DFT results

Within r2SCAN on HSE06 geometries, V_Si-P_Si in 4H-CSi (4H polytype, charge 0, spin 3/2, on the hexagonal site of Si and the quasi-cubic site of Si, about Cs symmetry, nucleus: C with 3 Si at 1.84 Å, 3.38 Å from the atom with the most spin, mean of 2 alike) (remark: in a test radical the isotropic part was over 25% off the all-electron value) is found to have a ¹³C isotropic hyperfine parameter a_iso of 57.5 MHz and an anisotropic ¹³C HFC A_aniso (A∥ = A_iso + 2A_aniso) of 19.3 MHz. gaseous ZnMe(OMe) (name: methoxo(methyl)zinc) was studied in ωB97M-V//ωB97X-D3(BJ), where its positive-ion energy change on relaxing from the neutral's geometry equals -0.33 eV. Within PBEsol ΔSCF on HSE06 geometries, a Si atom (bonded to 1 O at 1.72 Å and 3 Si at 2.31 to 2.53 Å; 0.4 Å into the Si from the Si/SiO2 interface at the channel's upper face) in a stack of dielectric stack of HfO2 on nitrided SiO2 on the (001) surface of silicon (remark: atoms' shifts narrowly missed their lab check; one small model of the interface; the frozen core made Si's shifts 12% too large in test molecules) is found to have a ΔBE(Si 2p) vs. the mean in the Si interior of 1.02 eV, an initial-state contribution to the Si 2p core-level shift relative to the mean line inside the Si of 0.97 eV and an electronic relaxation contribution to the Si 2p BE shift from the average over interior atoms of the silicon layer of 0.05 eV. The coherent twin boundary on (111) in cubic GaP (F-43m, no. 216) (rotation twin, stretched 3% perpendicular to the twin plane, work against the corresponding constant stress counted) was studied in r²SCAN, where its excess volume per unit fault area, ΔV/A equals 0.011 Å and its −eΔφ across the fault, going toward the cation face (φ = electrostatic potential) equals -0.003 eV. Within optB88-vdW//r2SCAN+rVV10, the reaction MoO2Cl2 → MoO2Cl* + Cl* at a full inhibitor layer of hexafluoroacetylacetone (enol) (bound by Hhfac → C5HO2F6* + ½ H2; 2.8 per nm²) on clean TiN(100) surface (1.78 nm² supercell) (remark: not checked against measurements) is found to have an adsorbed-product state energy with respect to the isolated reactants of 0.33 eV. Within transition-state theory with Eckart tunneling on PW6B95-D3(BJ)//ωB97X-D3(BJ), the gas-phase reaction HF + SiH3OSiOSiH3 → SiHF(OSiH3)2 (second reactant: a molecular model of a twofold Si, which is a silylene; surface modeled: silica) (remark: not checked against measurements) is found to have a common logarithm of the high-pressure limiting rate coefficient in cm³ molecule⁻¹ s⁻¹ at 100 °C of -21.5, a common logarithm of the high-pressure limiting rate coefficient in cm³ molecule⁻¹ s⁻¹ at 200 °C of -19.8, a common logarithm of the high-pressure limiting rate coefficient in cm³ molecule⁻¹ s⁻¹ at 300 °C of -18.6 and a common logarithm of the high-pressure limiting rate coefficient in cm³ molecule⁻¹ s⁻¹ at 400 °C of -17.8. Within transition-state theory on HSE06-D3(BJ)//r2SCAN+rVV10, the reaction [C2H2N3]* + HfCl4 → Cl* + [C2H2N3]HfCl3 at a full inhibitor layer of 1,2,4-triazole (bound by triazole + OH* → C2H2N3* + H2O; 3.4 per nm²), less one molecule per cell, on OH-terminated amorphous SiO2 (4.1 OH nm⁻²) (1.45 nm² slab cell, gas phase at 10 Pa) (remark: not checked against measurements; one patch of a glass that a learned potential made; the slab has a lower form; with estimated vibrations) is found to have a log10 of the net rate per site in s⁻¹ at 150 °C, for this reaction in the absence of competing ones of -6.2, a log10 of the net rate per site in s⁻¹ at 250 °C, for this reaction in the absence of competing ones of -2.6 and a log10 of the net rate per site in s⁻¹ at 350 °C, for this reaction in the absence of competing ones of -1.0. Within rev-vdW-DF2//r2SCAN+rVV10, the reaction Si-H* + AsH3 → Si-AsH2* + H2 on Si0.5Ge0.5(100)-(2×1) slab with one H adsorbed on each atom of the surface dimers (1.22 nm² supercell) (remark: not checked against measurements; one random arrangement of the alloy) is found to have an adsorbed-product state energy with respect to the isolated reactants of -0.47 eV, an E(separated products) − E(separated reactants) of -0.44 eV and a gaseous product desorption energy of 0.03 eV.